DFT results

The band of the umbrella of CH3 bonded to O (3 modes per cell) at the reacting site before the step O-Hf(OMe)3* + H2O → O-Hf(OH)(OMe)2* + MeOH (earlier: Hf(OMe)4 monomer binds at O-H and loses OMe as MeOH) on α-cristobalite SiO₂(101) slab bearing 4.9 single silanols (≡Si-OH) per square nanometer of surface (1.6 nm² cell) was studied in r²SCAN+rVV10 (remark: such values missed their lab check in r2SCAN+rVV10), where its intensity-weighted band center in the harmonic approximation equals 1468 1/cm and its harmonic freq. (deuterated, H → D) equals 1099 1/cm.